First-principles data

* RbLuSe$_2$ (R$\bar{3}$m): r²SCAN change of the mean refractive index with pressure 14.19 10⁻³ per GPa, largest stress-optic coefficient 10.28 per TPa, largest acousto-optic figure of merit for longitudinal sound 9.61 10⁻¹⁵ s³/kg
* Cs$_2$TiOF$_4$ (P4/nmm): r2SCAN+rVV10 change of the mean refractive index with pressure 20.65 10⁻³ per GPa, largest stress-optic coefficient 25.4 per TPa, largest acousto-optic figure of merit for longitudinal sound 48.65 10⁻¹⁵ s³/kg, largest Brillouin figure n⁷p²/ρv 292.9 10⁻⁹ m² s/kg
* La$_2$MgO$_4$ (I4/mmm): r²SCAN change of the mean refractive index with pressure 0.88 10⁻³ per GPa, largest stress-optic coefficient 2.35 per TPa, largest acousto-optic figure of merit for longitudinal sound 0.48 10⁻¹⁵ s³/kg, largest Brillouin figure n⁷p²/ρv 39.9 10⁻⁹ m² s/kg
* scheelite-type TlTcO$_4$: r²SCAN change of the mean refractive index with pressure 69.83 10⁻³ per GPa, largest acousto-optic figure of merit for longitudinal sound 247.89 10⁻¹⁵ s³/kg, largest Brillouin figure n⁷p²/ρv 2148.5 10⁻⁹ m² s/kg